[r2SCAN+rVV10] Ag2BeSiTe4 (#82), neutral silver vacancy: total magnetic moment change ΔM upon vacancy formation = 0.00 μ_B
[r2SCAN+rVV10] CdAlSbTe (#160), neutral aluminum vacancy: total magnetic moment change ΔM upon vacancy formation = 0.00 μ_B
[r²SCAN] Ga3O3(AsO4) (#160), neutral oxygen vacancy: total magnetic moment change ΔM upon vacancy formation = 0.00 μ_B
[r²SCAN] Mg2CdSe3 (#9), neutral magnesium vacancy: total magnetic moment change ΔM upon vacancy formation = 0.00 μ_B
[r²SCAN] Ca2Au6Sb (#164), neutral calcium vacancy: total magnetic moment change ΔM upon vacancy formation = 0.00 μ_B
[r2SCAN+U] pyroxene SrCoGe2O6, neutral oxygen vacancy: total magnetic moment change ΔM upon vacancy formation = 0.00 μ_B
[r2SCAN+rVV10] Cu2GeTe2Se (#44), neutral tellurium vacancy: total magnetic moment change ΔM upon vacancy formation = 0.00 μ_B
[r²SCAN] Ti2WRh9 (#160), neutral rhodium vacancy: total magnetic moment change ΔM upon vacancy formation = 0.00 μ_B
[r²SCAN] CaAg8Zn4 (I4/mmm), neutral Ca vacancy: total magnetic moment change ΔM upon vacancy formation = 0.00 μ_B
[r²SCAN] chalcopyrite CdSnP2 (I-42d), neutral Cd vacancy: total magnetic moment change ΔM upon vacancy formation = 0.00 μ_B
[r2SCANh] YInTe2 (#166), neutral tellurium vacancy: total magnetic moment change ΔM upon vacancy formation = 0.00 μ_B
[r²SCAN] TbCoC (P42/mmc), neutral C vacancy (remark: 4f moments left out): total magnetic moment change ΔM upon vacancy formation = 0.00 μ_B